Computed values

formula  symmetry  system  method  remark  theoretical E_gap [eV]  measured
CsAgPo  P4/nmm, #129  -  PBEsol0  -  1.56  -
ordered Hg0.5Zn0.5Te  P-4m2, #115  -  EV93  -  0.47  -
α-SnO  -  uniaxially strained by -3% along [110], zero transverse strain  HSEsol  -  0.00  unstrained SnO (P4/nmm): band gap = 0.7 eV
ordered Sr0.5Ca0.5ScPO  Pm, #6  -  PBEsol0+SOC  -  2.94  -
ordered Ba0.5Ca0.5Cu2Si2  Cmmm, #65  -  HSE06 hybrid DFT  -  0.00  -
ordered Hf0.75Zr0.25Se2  P-3m1, #164  pressurized to 2 GPa  HSE06 hybrid DFT  -  0.76  -
SrCd2Ga2  I4/mmm  -  WC  -  0.00  -
GeSn3O8  Pmmm  on the lattice of HfSn3O8  PBE0  -  2.60  -
ordered Al0.5Ga0.5N  P3m1, #156  superlattice with 3/3 periodicity  HLE16  -  3.49  -
Ca2CdSO6  R-3, #148  -  HSE06 hybrid DFT  -  3.85  -
InGa4AlNP5  Cm, #8  -  rev-vdW-DF2  doubtful: the gap is so narrow that the bands may be crossed or inverted  0.12  -
SrAg2Te2  I4/mmm, #139  -  DFT-LDA  -  0.32  -
Cs2AgIrCl6  P-3m1  -  HSE06 hybrid DFT  -  3.51  -
AuAgInSn3  Pmm2, #25  -  HISS  -  0.00  -
PdGeSi  I4mm  -  LAK  -  0.00  -
SrPdO3  C2/m, #12  using the BaPdO3 cell parameters  PBEsol0  -  3.75  -
CsGeSbI6  P312, #149  -  AM05  -  2.33  -
Cu3Au-type Ni3Mn  -  -  HSE06 hybrid DFT  -  0.00  band gap = 0 eV (ordered fcc, metallic, no gap)
Sc2InAl2N5  C2/m  -  HSE06 hybrid DFT  -  3.00  -
GeTiO4  Pmmm, #47  -  DFT-LDA  -  1.30  -
Y4AuZn  P4/mmm, #123  -  OFR2  -  0.00  -
CaAg2La  Immm, #71  -  HISS  -  0.00  -
RbAg5  P6/mmm, #191  -  r2SCAN meta-GGA  -  0.00  -
Sr2Bi2O2Se3  C2/m, #12  -  rSCAN  -  1.49  -